Computed values

Within r2SCAN+U+rVV10, CuGeO3 (space group P-1, triclinic) is found to have a bulk modulus B_0 of 188 GPa. In the lab, CuGeO3 (Pmma) shows a bulk modulus of 40 GPa. Within r2SCAN+rVV10, against HSE06's band edges, Si replacing Se in Cd4SeS3 (space group Pmn2_1, orthorhombic) is found to have a donor ionization energy ΔE_D from the conduction band edge of 1.11 eV, an energy of the defect's acceptor level (E_VBM = 0) of 1.34 eV and a distance of the deepest charge transition level from the closer band edge of 0.93 eV.